First-principles data

Crystal	System	Functional	Remark	Result
Si on Hf's site near the interface of monoclinic HfO2(001) on amorphous SiO2	in monoclinic HfO₂, 0.4 Å from interface 2, at a 7-O coordinated site	DFT-r2SCAN	one site in one model; includes a wider rearrangement of the stack; the same calculation in HSE06 missed its lab check	U_eff (q = 0) 4.32 eV
interstitial H near the interface of Si3N4 on the polar faces of GaN	1.0 Å into the amorphous Si3N4 from interface 1, the Ga face, (0001), of GaN against Si3N4, bonded to 1 N at charge +1, bonded to 1 Si at charge -1	TASK	one site in one model; the defect moves or rebonds away from this site; the same calculation in HSE06 missed its lab check	U_eff (q = 0) -3.10 eV
near-interface V_Ga, fully strained (pseudomorphic) Al₀.₂₅Ga₀.₇₅N on GaN(0001)	d = 4.2 Å from interface 1 into Al₀.₂₅Ga₀.₇₅N, the Ga face (0001) of GaN against Al₀.₂₅Ga₀.₇₅N, 4-fold N coordination	DFT-r2SCAN	one site in one model; the defect moves or rebonds away from this site; not converged with the cell's size; the same calculation in HSE06 missed its lab check	U_eff (q = +3) 0.87 eV
interstitial H atom in the vicinity of the a-La₂O₃/a-SiO₂ interface	2.4 Å from interface 1 in a-SiO₂, bonded to 1 O for q = +1 and to 1 Si for q = -1	DFT-r2SCAN	one site in one model; includes a wider rearrangement of the stack; not converged with the cell's size; the same calculation in HSE06 missed its lab check	U_eff (q = 0) -1.87 eV
Si vacancy close to the SiO₂/strained Si₀.₇₅Ge₀.₂₅(110) interface (in-plane lattice constant of Si)	z = 0.8 Å into Si₀.₇₅Ge₀.₂₅, with z = 0 at interface 1, site surrounded by 1 O and 3 Si nearest neighbours	DFT-HSE06	one site in one model; includes a wider rearrangement of the stack; not converged with the cell's size; a charge may be bound only by the small cell; this method missed its lab check	U_eff (q = +1) 0.28 eV
an O vacancy near the interface of Al2O3 on As-terminated In0.5Ga0.5As(001)	5.2 Å into the amorphous Al2O3 from interface 1, the upper As-terminated (001) face of In0.5Ga0.5As against Al2O3, at a site bonded to 3 Al	DFT-r2SCAN	one site in one model; not converged with the cell's size; a lower structure may be missing; the same calculation in HSE06 missed its lab check	U_eff (q = +1) -0.12 eV
interstitially incorporated H close to where the HfO₂/SiO₂ stack meets a strained Si₀.₇₅Ge₀.₂₅(001) layer pseudomorphic to Si	a-SiO₂ region, 1.4 Å from interface 1 (top face of Si₀.₇₅Ge₀.₂₅(001) facing SiO₂), 2×Si at q = +1, 1×Si at q = -1	HISS	one site in one model; its rebonding leaves an atom further out short of a bond; its depth differs with its charge; the same calculation in HSE06 missed its lab check	U_eff (q = 0) 0.45 eV
an O vacancy near the interface of Al2SiO5 on GaN(0001)	2.5 Å into the amorphous Al2SiO5 from interface 2, the N face, (000-1), of GaN against Al2SiO5, at a site bonded to 1 Al + 1 Si	DFT-HSE06	one site in one model; a nearby site is lower; a lower state of another sort isn't counted; not converged with the cell's size; a lower structure may be missing; this method missed its lab check	U_eff (q = +1) -0.34 eV
self-trapped holes (a peroxide at charge +2) in amorphous In-Ga-Zn oxide (In:Ga:Zn = 2:3:1)	localized within a few Å of an O site at the valence band maximum, originally coordinated by Ga, Zn and In at 1.90, 1.96 and 2.09 Å, respectively	HISS	a learned potential made the glass; not checked against measurements, and a related check on crystals missed; a single hole may be bound too weakly; one site in one model	effective two-electron correlation energy (U_eff) -0.92 eV
O interstitial in amorphous In-Ga-Zn-O (In:Ga:Zn = 5:1:3)	site hosting a peroxide anion at net defect charge 0, cation–O distances 1.97 Å (Zn) and 2.35 Å (In) for one atom, 2.11 and 2.16 Å (both In) for the other	DFT-HSE06	a learned potential made the glass; not checked against measurements, and a related check on crystals missed; a single hole may be bound too weakly; one site in one model	effective two-electron correlation energy (U_eff) -0.62 eV
a Ga vacancy near the interface of SiO2 on the polar faces of Al0.25Ga0.75N	3.9 Å into the Al0.25Ga0.75N from interface 2, the N face, (000-1), of Al0.25Ga0.75N against SiO2, at a site bonded to 4 N	TASK	one site in one model; the defect moves or rebonds away from this site; includes a wider rearrangement of the stack; not converged with the cell's size; the same calculation in HSE06 missed its lab check	U_eff (q = +3) 1.05 eV
interstitial O near the interface of orthorhombic Hf0.5Zr0.5O2(100) on amorphous SiO2	1.0 Å into the amorphous SiO2 from interface 2, bonded to 1 O at charge +2, bonded to 1 Hf + 1 Si at charge -2	DFT-HSE06	one site in one model; includes a wider rearrangement of the stack; the defect moves or rebonds away from this site; its depth differs with its charge; this method missed its lab check	U_eff (q = +1) 0.32 eV; U_eff (q = 0) -0.21 eV; U_eff (q = -1) -1.09 eV
substitutional Zn on an Al site near the amorphous Al₂O₃/amorphous InGaZnO₄ interface	site in the amorphous Al₂O₃ film, 4.9 Å off interface 2, CN = 5 (O)	TASK	one site in one model; involves a charge at which the stack's own anions bond to each other; the same calculation in HSE06 missed its lab check	U_eff (q = 0) 0.50 eV
an O vacancy near the interface of amorphous HfO2 on amorphous Al2O3	1.9 Å into the amorphous HfO2 from interface 1, at a site bonded to 3 Hf	HISS	one site in one model; the same calculation in HSE06 missed its lab check	U_eff (q = 0) 0.72 eV; U_eff (q = -1) -0.15 eV
interstitial O atom in the vicinity of the a-HfO₂/a-InGaZn₄O₇ interface	0.1 Å inside a-HfO₂ from interface 2, coordinated by 1 O (q = +2) or by 2 Hf and 1 In (q = -2)	DFT-r2SCAN	one site in one model; the defect moves or rebonds away from this site; its depth differs with its charge; the same calculation in HSE06 missed its lab check	U_eff (q = 0) 0.43 eV
near-interface H_i at the GaAs(001)/pseudomorphic Al₀.₂₅Ga₀.₇₅As interface	depth 5.7 Å in GaAs from interface 1, 1 As + 1 Ga neighbours for q = +1, 1 Ga for q = -1	HISS	one site in one model; its depth differs with its charge; the same calculation in HSE06 missed its lab check	U_eff (q = 0) -0.81 eV
substitutional N on an O site near the amorphous HfO₂/amorphous In₃GaZn₂O₈ interface	a-In₃GaZn₂O₈ side, 0.5 Å from interface 1, local coordination 1 Ga + 1 Hf + 1 Zn	HISS	one site in one model; includes a wider rearrangement of the stack; not converged with the cell's size; the same calculation in HSE06 missed its lab check	U_eff (q = +2) 0.14 eV; U_eff (q = +1) -0.38 eV
Na interstitial near the SiO₂/Si₃N₄ interface	d = 4.4 Å from interface 2 into a-Si₃N₄, bonding: 4 N (q = +1), 4 N (q = -1)	TASK	one site in one model; the same calculation in HSE06 missed its lab check	U_eff (q = 0) -1.55 eV
a Ga vacancy near the interface of pseudomorphic Al0.5Ga0.5N on GaN(0001)	3.6 Å into the GaN from interface 1, the Ga face, (0001), of GaN against Al0.5Ga0.5N, at a site bonded to 4 N	DFT-r2SCAN	one site in one model; the defect moves or rebonds away from this site; includes a wider rearrangement of the stack; the same calculation in HSE06 missed its lab check	U_eff (q = +3) 0.77 eV
O interstitial at the SiO₂/Si₀.₅Ge₀.₅(001) interface (Si₀.₅Ge₀.₅ strained to Si)	d = 2.4 Å from interface 1 into a-SiO₂, bonding: 2 Si (q = 0), 2 Si (q = -2)	DFT-r2SCAN	one site in one model; includes a wider rearrangement of the stack; the defect moves or rebonds away from this site; not converged with the cell's size; its depth differs with its charge; the same calculation in HSE06 missed its lab check	U_eff (q = -1) -1.15 eV
a Si vacancy near the interface of Si4O5N2 on Si(001)	7.7 Å into the Si from interface 1, at a site bonded to 4 Si	DFT-HSE06	one site in one model; a broken-symmetry spin state; this method missed its lab check	U_eff (q = -1) 0.33 eV
H_i near the HfO₂/GaN(0001) interface	interface 2: HfO₂ on the (0001̄) N-terminated face of GaN, site 2.4 Å into the GaN, bonded to 1 N at q = +1, to 3 Ga at q = -1	DFT-HSE06	one site in one model; its depth differs with its charge; this method missed its lab check	U_eff (q = 0) -4.07 eV
S_O near the amorphous HfO₂/MoS₂ monolayer heterointerface	site in the amorphous HfO₂ film, 1.4 Å off interface 2, CN = 3 (Hf)	HISS	one site in one model; a nearby site is lower; a lower state of another sort isn't counted; includes a wider rearrangement of the stack; not converged with the cell's size; an unsure charge correction; its depth differs with its charge; the same calculation in HSE06 missed its lab check	U_eff (q = +4) 1.18 eV
interstitial H atom in the vicinity of the a-ZrO₂/a-Al₂O₃ interface	1.6 Å from interface 2 in a-ZrO₂, bonded to 1 O for q = +1 and to 2 Zr for q = -1	DFT-r2SCAN	one site in one model; the H stays a proton, with its electrons on the stack's own atoms; its depth differs with its charge; the same calculation in HSE06 missed its lab check	U_eff (q = 0) -2.53 eV
H_i near the HfO₂/GaAs(110) interface	6.2 Å into the GaAs from interface 2, the lower (110) face of GaAs against HfO2, bonded to 1 As + 1 Ga at charge +1, bonded to 1 Ga at charge -1	HISS	one site in one model; its depth differs with its charge; the same calculation in HSE06 missed its lab check	U_eff (q = 0) -0.91 eV
interstitial O in amorphous Ga-Zn-O with an Ga/Zn atomic ratio of 1/2	site hosting a peroxide anion at net defect charge 0, cation–O distances 1.89 Å (Ga) and 1.98 Å (Zn) for one atom, 1.96 and 1.98 Å (both Zn) for the other	DD-PBE0	a learned potential made the glass; not checked against measurements, and a related check on crystals missed; a single hole may be bound too weakly; one site in one model; includes a lasting rearrangement of the glass; a lower form of another sort isn't counted	effective two-electron correlation energy (U_eff) -0.74 eV
V_O near the GeO₂/Ge(110) interface	site in the amorphous GeO₂ film, 0.3 Å off interface 1, CN = 2 (Ge)	DFT-r2SCAN	one site in one model; the carrier is trapped on other atoms nearby; a charge may be bound only by the small cell; the same calculation in HSE06 missed its lab check	U_eff (q = -1) -2.59 eV
interstitially incorporated H close to where an amorphous SiO₂ film meets a single layer of MoS₂	depth 0.4 Å in 1L-MoS₂ (from interface 2), 1 O neighbours at q = +1, 1 S neighbours at q = -1	TASK	one site in one model; not converged with the cell's size; its depth differs with its charge; the same calculation in HSE06 missed its lab check	U_eff (q = 0) 0.51 eV
O interstitial defect in amorphous In₂O₃	where, in charge state 0, a peroxide bond joins an O with 2.16 and 2.22 Å bonds to In and an O with 2.11, 2.33 and 2.53 Å bonds to In	DFT-r2SCAN	a learned potential made the glass; not checked against measurements, and a related check on crystals missed; a single hole may be bound too weakly; one site in one model	effective two-electron correlation energy (U_eff) -0.15 eV
O_i near the m-ZrO₂(001)/a-SiO₂ interface	2.4 Å into the monoclinic ZrO2 from interface 1, bonded to 1 O at charge +2, bonded to 1 Si + 1 Zr at charge -2	DFT-HSE06	one site in one model; the defect moves or rebonds away from this site; this method missed its lab check	U_eff (q = 0) 1.42 eV; U_eff (q = -1) -0.49 eV
interstitial H near the interface of Si2N2O on Si(001)	1.0 Å into the Si from interface 1, bonded to 1 Si at charge +1, bonded to 1 Si at charge -1	HISS	one site in one model; includes a wider rearrangement of the stack; its depth differs with its charge; the same calculation in HSE06 missed its lab check	U_eff (q = 0) -2.38 eV
substitutional In on an Si site near the amorphous SiO₂/amorphous InGaZnO₄ interface	site in the amorphous SiO₂ film, 2.1 Å off interface 2, CN = 4 (O)	TASK	one site in one model; includes a wider rearrangement of the stack; involves a charge at which the stack's own anions bond to each other; not converged with the cell's size; the same calculation in HSE06 missed its lab check	U_eff (q = 0) -0.43 eV